Q: What does PBEsol give for In2 S8 Zn5 [I-4m2] (-1.6% strain applied along the [110] axis)?
A: The hole effective mass (harmonic mean over directions) is 0.519 mₑ, the strain energy per atom is 0.788 meV/atom and the uniaxial normal stress (compression negative) is -0.677 GPa.

Q: What does PBEsol give for Li1 Nb3 O8 [P2₁/c] (remark: doubtful)?
A: The hole effective mass (harmonic mean over directions) is 2.205 mₑ.

Task: estimate the r2SCAN result for Mg1 Pb3 S1 Se2 Te1 [C2/m].
Answer: hole effective mass (harmonic mean over directions) 0.358 mₑ

Task: estimate the PBEsol result for KTlAu2I4 [I222] (-3.6% biaxial strain in the (010) plane, other dimensions held).
Answer: hole effective mass (harmonic mean over directions) 1.412 mₑ, strain energy per atom 10.25 meV/atom and mean in-plane stress σ_∥ (positive = tensile) -1.340 GPa